First-principles data

r2SCAN meta-GGA gives GaSi₃ (Cmce) a density of 3.17 g/cm³, an energy above competing phases of 30 meV/atom, a cohesive energy of 4.18 eV/atom and a states at Fermi level of 0.11 per eV per atom.

HSE06 hybrid DFT predicts that phosphorus pentoxide (Pnma) has a calculated least direct gap of 7.28 eV.

r²SCAN+rVV10 predicts that the (100) facet of Y₄CoPd₃Sb₄ (P4̄3m) has a work function of 3.66 eV.

r2SCAN meta-GGA gives Ag₃ScO₃ (P2₁/m) a density of 6.92 g/cm³, an energy above competing phases of 50 meV/atom and a cohesive energy of 4.46 eV/atom.

r2SCAN meta-GGA gives Ra₂BaWO₆ (Fm3̄m) a volume of 17.7 Å³/atom.

r²SCAN+U linear response gives cobalt(II) oxide (C2/m) (transition: Curie) a mean-field Curie temperature by linear response of 326 K and a magnon bandwidth by linear response of 77 meV.

r2SCAN meta-GGA predicts that CsMn₂SbBr₂ (P4̄m2) has a largest atomic moment of 4.32 μB, a magnetisation of 0.00 T and a lead of parallel spins over the best other order of -70 meV per magnetic atom.

r2SCAN meta-GGA predicts that Mg3SeO6 (R-3) has a volume of 10.2 Å³/atom.

r2SCAN meta-GGA gives CaV₄CoInSi (Pmma) an energy of formation of -0.38 eV/atom.

r2SCAN meta-GGA predicts that TaCoB (P6̄2m) has a shear modulus of 177.1 GPa and a Young's modulus of 440 GPa.

r²SCAN+rVV10 predicts that AgBiRuO4 (Pmna) has a volume of 14.4 Å³/atom.

r2SCAN meta-GGA predicts that Ag2SiO3(O2) (P21) has a density of 4.65 g/cm³, an energy above competing phases of 51 meV/atom and a cohesive energy of 4.24 eV/atom.

r²SCAN+rVV10 predicts that Be₇O₄N₂ (P6₃/mmc) has a net moment of 0.00 μB/atom.

r2SCAN meta-GGA gives Cu5Si2S (P-1) an energy of formation of -0.14 eV/atom.

r2SCAN meta-GGA gives PKU-5 (Al4B6O15) a density of 2.80 g/cm³, an energy above competing phases of -7 meV/atom and a cohesive energy of 6.65 eV/atom.

r2SCAN meta-GGA predicts that the (111) surface of Li4Hg2O3 (C2/m) has a surface energy of 0.36 J/m2.